Ag₂GeS₃ in Cmc2₁, no. 36 / r2SCAN+rVV10 / vdW-corrected r2SCAN ω_min over optical modes at Γ and cell-doubling modes 5 cm^-1
In₅As₃Se₃ in Pmm2, no. 25 / r2SCAN+rVV10 / vdW-corrected r2SCAN ω_min over optical modes at Γ and cell-doubling modes 10 cm^-1
ordered InAs₀.₈₇₅P₀.₁₂₅ in F-43m, no. 216 / r2SCAN+rVV10 / vdW-corrected r2SCAN ω_min over optical modes at Γ and cell-doubling modes 36 cm^-1